At the r2SCAN+rVV10 level, the reaction B-O + H2 → B-H + H-O of one molecule with one B-O bond in borophosphosilicate glass with a 3:2:14 molar ratio of boron to phosphorus to silicon (model composition Si₂₈B₆P₄O₇₅) (at one 1.37 Å bond picked for a low transition state, with the attacked B bonded to 3 O, and the leaving O to 1 B and 1 Si at an angle of 129° to the bond, with the molecule beside it, before it reacts) (remark: the glass is a bond-switching model) shows a distance between the attacked B and the leaving O of 1.37 Å, an internuclear distance r between the target boron and the molecule's hydrogen atom that attacks it of 2.16 Å, a d(H_attacking–H_transferred) of 0.74 Å and a distance d(O–H) between the leaving and transferred atoms of 2.25 Å.
According to r2SCAN+rVV10, the reaction B-O + H2O → B-OH + H-O of one molecule with one B-O bond in borosilicate glass with four B to 15 Si (modelled as Si30B8O72) (at one 1.37 Å bond picked as typical, with the attacked B bonded to 3 O, and the leaving O to 1 B and 1 Si at an angle of 130° to the bond, in the product) (remark: the glass is a bond-switching model) has a distance between the attacked B and the leaving O of 2.63 Å, a d(B–O) between the attacked atom and the O from the molecule of 1.36 Å, a separation between the incoming molecule's O and the transferred H of 3.11 Å and a distance d(O–H) between the leaving and transferred atoms of 0.97 Å.